Computed values

PET-OMat-S (machine-learned potential) gives a sodium-for-molybdenum substitution in A15 Mo₃Si (Pm3̄n) (on 1 of 24 sublattice sites) an energy of substitution of 3.7 eV.